We ran r2SCAN meta-GGA on Be₄SeO₇ (F4̄3m) and found that its compression modulus is 201 GPa.
When RhGeTe (Pbca) is calculated with r2SCAN meta-GGA, the compression modulus is 119 GPa.
When Ni₄Nb₂O₉ (P3c1) is calculated with r²SCAN+U, the compression modulus is 189 GPa.
We ran r2SCAN meta-GGA on Re3H (R-3c) and found that its compression modulus is 386 GPa.